[r²SCAN] tetragonal Zr4CN (#109): magnetic moment = 0.00 Bohr magnetons per atom
[r²SCAN] orthorhombic intermetallic TbPt2Al (#62) (remark: 4f moments left out): magnetic moment = 0.00 Bohr magnetons per atom
[r²SCAN] cubic intermetallic ReNi (#221): magnetic moment = 0.00 Bohr magnetons per atom
[r²SCAN] orthorhombic intermetallic Mg2MnPd5 (#55): magnetic moment = 0.00 Bohr magnetons per atom
[r2SCAN+rVV10] C5H8O4 (P21/c): magnetic moment = 0.00 Bohr magnetons per atom
[r2SCAN+rVV10] KInTe2 (I-42d): magnetic moment = 0.00 Bohr magnetons per atom
[r²SCAN] hexagonal mercury titanium nitride (HgTi3N2) (#194): magnetic moment = 0.00 Bohr magnetons per atom
[r²SCAN] orthorhombic intermetallic La3Pd2Cu3 (#63): magnetic moment = 0.00 Bohr magnetons per atom
[r2SCAN+rVV10] MnP-type platinum monosilicide: magnetic moment = 0.00 Bohr magnetons per atom
[r²SCAN] orthorhombic strontium cadmium oxide (Sr2CdO3) (#71): magnetic moment = 0.00 Bohr magnetons per atom
[r²SCAN] triclinic Ga27As26N (#1): magnetic moment = 0.00 Bohr magnetons per atom
[r²SCAN] orthorhombic scandium rhodium telluride (Sc2Rh5Te) (#55): magnetic moment = 0.00 Bohr magnetons per atom
[r2SCAN+rVV10] TlCu2Te3 (Cc): magnetic moment = 0.00 Bohr magnetons per atom
[r2SCANh] monoclinic Mg16Ge7Si8CN32 (#8): magnetic moment = 0.00 Bohr magnetons per atom
[r2SCAN+U] cubic scandium vanadium oxide (Sc3VO6) (#206): magnetic moment = 0.00 Bohr magnetons per atom
[r2SCAN+U] Ca4MnO5 (R-3m): magnetic moment = 0.00 Bohr magnetons per atom
[r²SCAN] Ca2Nd2FeNb3O14 (P2/c) (remark: 4f moments left out): magnetic moment = 0.00 Bohr magnetons per atom
[r2SCAN+rVV10] cubic cesium sodium indium bromide (Cs2NaInBr6) (#225): magnetic moment = 0.00 Bohr magnetons per atom
[r2SCANh] orthorhombic scandium gallium aluminum nitride (Sc7GaAl24N32) (#35): magnetic moment = 0.00 Bohr magnetons per atom
[r²SCAN] orthorhombic barium manganese oxide (BaMn3O6) (#62): magnetic moment = 0.00 Bohr magnetons per atom
[r²SCAN] monoclinic RbPO3 (rubidium polyphosphate) (#14): magnetic moment = 0.00 Bohr magnetons per atom
[r2SCAN+rVV10] tetragonal Ga4SnSb2Te (#115): magnetic moment = 0.00 Bohr magnetons per atom
[r²SCAN] hexagonal intermetallic BaPd3In2 (#191): magnetic moment = 0.00 Bohr magnetons per atom
[r2SCAN+rVV10] cubic potassium silver titanium selenide (KAg3TiSe4) (#215): magnetic moment = 0.00 Bohr magnetons per atom
[HSE06+D3] chalcopyrite cadmium tin diarsenide (#122): magnetic moment = 0.00 Bohr magnetons per atom
[LDA] cubic intermetallic HfPd (#221): magnetic moment = 0.00 Bohr magnetons per atom
[r2SCAN+rVV10] monoclinic AsS2 (#4): magnetic moment = 0.00 Bohr magnetons per atom
[PBEsol] Mn16Rh15GaSi16 (Cm): magnetic moment = 1.05 Bohr magnetons per atom
[r²SCAN] AcSn5 (Immm): magnetic moment = 0.00 Bohr magnetons per atom
[r²SCAN] Co3GaN (Pm-3m): magnetic moment = 0.65 Bohr magnetons per atom
[HSE06] monoclinic Hg2WO4 (mercury(I) tungstate) (#15): magnetic moment = 0.00 Bohr magnetons per atom
[r2SCAN+U] monoclinic Ge2VO6 (#15): magnetic moment = 0.11 Bohr magnetons per atom